Computed values

Crystal  Symmetry  Case  Method  Remark  Result
AuAsTe  Pca2₁  -  HSE06+D3  doubtful: a label or description may not fit the structure that was computed  lattice constant a 6.021 Å; lattice constant b 8.301 Å; lattice constant c 6.165 Å; mean spacing of the layers 8.301 Å
IrPt₂Al₃  Fmmm  -  r2SCAN meta-GGA  -  lattice constant a 5.689 Å; lattice constant b 5.693 Å; lattice constant c 21.00 Å
Pt3Au  Cmmm  Ag substituting for Au, 1 in 8  r2SCAN meta-GGA  -  lattice constant a 5.621 Å; lattice constant b 8.033 Å; lattice constant c 2.799 Å; mean distance from the doped site to its 12 nearest neighbours 2.810 Å; change in volume per atom -0.138 %
PuPt₅  Cm  Co_Pt (site 3 of 3), 1 in 30  DFT (PBEsol)  -  lattice constant a 9.010 Å; lattice constant b 5.247 Å; lattice constant c 5.221 Å; mean distance from the doped site to its 6 nearest neighbours 2.536 Å; change in volume per atom -0.791 %
CaPt₂In  P6₃/mmc  Cd_Ca, 1 in 8  r2SCAN meta-GGA  -  lattice constant a 4.556 Å; lattice constant c 8.939 Å; mean distance from the doped site to its 8 nearest neighbours 2.949 Å; change in volume per atom -1.117 %
La₂ScPd₄Sb₃  C222  Y_La, 1 in 6  r2SCAN meta-GGA  -  lattice constant a 6.289 Å; lattice constant b 6.291 Å; lattice constant c 11.40 Å; mean distance from the doped site to its 17 nearest neighbours 3.537 Å; change in volume per atom -0.720 %
A15 Cr₃Ge  -  Sb_Ge, 1 in 8  r2SCAN meta-GGA  -  lattice constant a 4.573 Å; mean distance from the doped site to its 12 nearest neighbours 2.626 Å; change in volume per atom 1.777 %
MgRh₂  Fd3̄m  Pt_Rh, 1 in 16  r2SCAN meta-GGA  -  lattice constant a 7.249 Å; mean distance from the doped site to its 6 nearest neighbours 2.589 Å; change in volume per atom 0.505 %